TiRu3O8 (space group Immm), (010) surface; r2SCAN meta-GGA; electron work function: 6.0 eV
In₂TlKSe₄ (space group I422), temperature: 600, bands: hse06, carriers: electrons, doping: 19; phonons at Γ and the response to a field (r2SCAN+rVV10); low-frequency dielectric constant used as input to AMSET: 17.0; effective POP energy: 13 meV
TaAcO₄ (space group Pnma); r2SCAN meta-GGA; volumetric mass density: 9.17 g cm⁻³; cohesion energy: 7.33 eV atom⁻¹
Sc3Ti4Ge2N10 (space group P-3m1), spin-orbit: if heavy; r2SCAN meta-GGA; ρ(300 K) for 8 nm × 8 nm wire (r2SCAN, SOC-corrected where applicable): 35.0 uOhm cm